First-principles data

DFT (r2SCAN) predicts that Ba1 C1 V1 (#25) has a net magnetic moment of 0.0 μB per atom.

r2SCAN+U gives F6 Fe1 Mn1 (#2) a shear modulus of 34 GPa and a Young's modulus of 75 GPa.

r2SCAN+U predicts that Ni2 O4 Pd1 (#65) has a shear modulus of 73 GPa and a Young's modulus of 188 GPa.

DFT (r2SCAN) gives Ca1 Mn1 P2 Zn1 (#11) a shear modulus of 49 GPa and a Young's modulus of 119 GPa.

r2SCAN+rVV10 gives AgSbTe3 (P21/m) a computed band gap of 0.0 eV.

DFT (r2SCAN) predicts that Co3 Mn2 Ni1 Si3 (#193) has a formation energy of -0.3 eV per atom.

DFT (r2SCAN) predicts that Ge3 N8 Ti1 Zr2 (#11) has a computed band gap of 0.6 eV.

r2SCANh gives I2 O5 (#14) a computed least direct gap of 4.06 eV, a computed band gap with spin-orbit coupling of 3.92 eV, a density of 5.09 g/cm³ and an energy above competing phases of -51 meV/atom. Measurements on I2 O5 (P21/c) find a density of 4.98 g/cm³ (298 K).

r2SCAN+U predicts that Gd2 Ni2 O5 (#123) has a formation energy of -2.4 eV per atom.

DFT (r2SCAN) predicts that Ba2HfOS3 (C2/m) has a volume of 25 Å³ per atom.

r2SCAN+rVV10 gives Te3 Y1 Zr2 (#38) (remark: the magnetic order is undecided) a largest atomic moment of 0.18 μB, a magnetisation of 0.06 T, a size of the spin polarisation at Fermi level of 5 % and a lead of parallel spins over the best other order of 3 meV per magnetic atom.

hybrid DFT (HSE06) predicts that La1 Na1 O6 Tc2 (#31) has a formation energy of -2.2 eV per atom.

DFT (r2SCAN) gives Al3 Si1 (#13) a formation energy of 0.1 eV per atom.

r2SCAN+U gives Al2 Li1 Mo3 O8 (#166) a formation energy of -2.5 eV per atom.

r2SCAN+rVV10 predicts that BaSn2As2 (P42mc) has a volume of 31 Å³ per atom.

r2SCAN+rVV10 gives GeBN2Cl (Pca21) a density of 3.29 g/cm³, an energy above competing phases of 70 meV/atom and a cohesive energy of 5.12 eV/atom.